Calculated properties

| Crystal | Space group | experiment | Method | Bulk modulus [GPa] |
|---|---|---|---|---|
| rhombohedral Ag6(TeO6)(O2) | R-3 | - | r2SCAN | 46 |
| Ta2O5 | Pmmn | - | r2SCAN | 215 |
| B1 MgO | - | bulk modulus 163 GPa (periclase, adiabatic) | r2SCAN+rVV10 | 170 |
| Ga2GeAs2 | R3m | - | r2SCAN | 71 |
| LaY3Hf2Ta2N10 | Pm | - | r2SCAN | 184 |
| orthorhombic ScCu14Al | Amm2 | - | r2SCAN | 144 |
| monoclinic Y2GaSn | P21/m | - | PBEsol | 74 |
| tetragonal ScTiCN | P4/mmm | - | r2SCAN | 233 |
| Ga2Ge2O7 | C2/m | - | PBEsol | 156 |
| Ca2LaHf6N9 | P-31m | - | r2SCAN | 212 |
| Sc2MoO6 | P42/mnm | - | r2SCAN | 196 |
| monoclinic MgAlBO4 | P21/m | - | r2SCAN | 186 |
| rhombohedral Sc4VC4Br | R-3m | - | r2SCAN | 140 |
| monoclinic Li4HgGe2O7 | Cc | - | r2SCAN | 74 |
| hexagonal LaMgCu | P-62m | - | r2SCAN | 50 |
| monoclinic Si22BAsO48 | C2 | - | r2SCAN | 43 |
| cubic LiZr3Rh2N | Fd-3m | - | r2SCAN | 167 |
| trigonal SnB6 | P-3m1 | - | r2SCAN | 98 |
| rhombohedral TaCu3Po3Se | R3m | - | r2SCAN | 34 |
| orthorhombic LuFeCo | Imma | - | r2SCAN | 120 |
| rhombohedral MnMoO4 | R-3 | - | r2SCAN+U+rVV10 | 46 |
| rhombohedral TlSc2InTe4 | R-3m | - | r2SCAN+rVV10 | 37 |
| hexagonal AcPd3Be2 | P6/mmm | - | r2SCAN | 124 |
| rhombohedral Ca5Cu2Ga2As4S2 | R3m | - | r2SCAN+rVV10 | 67 |
| tetragonal NbZnAlGe | I-4m2 | - | PBEsol | 138 |
| tetragonal MoNi12Zn3 | P4/mmm | - | r2SCAN | 207 |
| tetragonal Mg7Th2O11 | P4/nmm | - | r2SCAN+U | 170 |
| hexagonal Sc2Ti3Ge3 | P63/mcm | - | r2SCAN | 114 |
| monoclinic SbPSeS2 | P21/c | - | r2SCAN+D4 | 18 |
| rhombohedral Hf3WC4 | R-3m | - | r2SCAN | 282 |
| tetragonal Co4Ru2OsGa5 | P4/mmm | - | r2SCAN | 214 |
| La6YBiO12 | R-3 | - | r2SCAN+rVV10 | 126 |